With HSE06 + one-dimensional multiphonon theory, we obtain for the point defect Pd$_{In}$ in c-indium oxide (In site surrounded by 6 O atoms averaging 2.18 Å away, m$_{tot}$(q = +1) = 0 μB, m$_{tot}$(q = 0) = 1 μB) (remark: other routes probably dominate; such values missed their lab check badly, and real capture can be far faster) a direct multiphonon electron capture cross-section at 300 K, charge state +1 of 2.6e-18 cm², a direct multiphonon electron capture cross-section at 150 K, charge state +1 of 4.7e-19 cm², a direct multiphonon electron capture cross-section at 450 K, charge state +1 of 6.8e-18 cm², a direct multiphonon electron capture coefficient at 300 K for the defect in charge state +1 of 6.4e-11 cm³/s and a thermal activation energy of σ$_{n}$ near 300 K, electron capture at q = +1 of 0.07 eV.
With DD-PBE0 on HSE06 geometries, we obtain for N on P's site next to interstitial H in zinc-blende InP (space group F-43m) (charge 0, spin 1/2, about C3v symmetry, nucleus: P with 4 In at 2.55 Å, 2.55 Å from the atom with the most spin, mean of 3 alike) a Voronoi atomic spin population ρ of 0.062 electrons.
Calculations on the F$_{i}$-Al$_{Si}$ associate in quartz (silica) (space group P3$_{2}$21, No. 154) (total spin moment of 0 μB in the 0 charge state and 1 μB in the -1 charge state) with DD-r2SCAN (remark: the same atoms are lower as another defect; a lower electronic state was found; one vibration describes it poorly; such values missed their lab check) yield a S (q = 0, from the q = -1 geometry) of 65, an effective vibrational energy ħΩ of the charge 0 state along the 0/-1 configuration coordinate of 60 meV, a S (q = -1, from the q = 0 geometry) of 110 and an effective vibrational energy ħΩ of the charge -1 state along the 0/-1 configuration coordinate of 48 meV.
With LAK on r2SCAN geometries, we obtain for an In atom (bonded to 6 O; 2.82 Å from the defect) at interstitial H (charge -1; as H on metal; nearest metals In at 1.7 Å, Ga at 2.6 Å, In at 2.8 Å, In at 3.0 Å and In at 3.4 Å) in amorphous In-Ga mixed oxide with a molar In-to-Ga ratio of 2:1 (remark: such values missed their lab check, which had only other elements; a learned potential made the glass; usually not the lowest form at this charge; includes a lasting rearrangement of the glass) a QCC C_Q for In-115 of -179 MHz.
Calculations on Ge–Si bond cleavage in GeH$_{2}$(OH)-SiH$_{3}$ (a cluster model of SiGe) by aqueous F⁻ in the presence of NH$_{4}$⁺ (3 additional explicit water molecules, 1 M preassociated etchant, associative pathway) with ωB97M-V/SMD//B3LYP-D4 (remark: this method missed its lab check; the change with temperature is unreliable; ωB97M-V's barriers for Ge and SiGe are far above those from measured etch rates) yield a largest free energy barrier at 80 °C measured from the reactants or any preceding minimum of 144.8 kJ mol⁻¹ and a log10 of the Eyring rate constant per bond (s⁻¹) at 80 °C and 1 M preassociated etchant of -8.5.
Calculations on interstitial H near the interface of amorphous HfO2 on monolayer WSe2 (0.4 Å into the monolayer WSe2 from interface 2, bonded to 1 O at charge +1, bonded to 1 Hf at charge -1) with HISS (remark: one site in one model; one charge is only metastable; its depth differs with its charge; the same calculation in HSE06 missed its lab check) yield a trap energy above the valence band of 1L WSe$_{2}$, +1/0 transition of 3.66 eV and a trap energy above the valence band of 1L WSe$_{2}$, +1/-1 transition of 2.24 eV.
With PBE0-D3(BJ)//ωB97X-D3(BJ), we obtain for the gas-phase dissociative electron attachment e⁻ + CoF(iPr-amd) → CoF + iPr-amd⁻ (iPr-amd: N,N'-diisopropylacetamidinato) (remark: not checked against measurements; a ground state's spin is unsure) a 0 K thermochemical limit for the reaction of 2.27 eV.
Calculations on an O atom (bonded to 2 In and 1 Ga; 3.83 Å from the defect) at an O vacancy (charge 0; the missing O was bonded to 3 In and 1 Zn; nearest metals Zn at 1.5 Å, In at 2.1 Å, In at 2.1 Å, In at 2.6 Å and In at 3.5 Å) in amorphous multicomponent oxide with In, Ga and Zn cations in a mole ratio of 2:1:1 with r²SCAN (remark: such values missed their lab check; a learned potential made the glass; it may ionize in a larger cell) yield an oxygen-17 quadrupolar coupling C_Q of 5.31 MHz and an asymmetry η$_{Q}$ of the quadrupole coupling tensor of 0.53.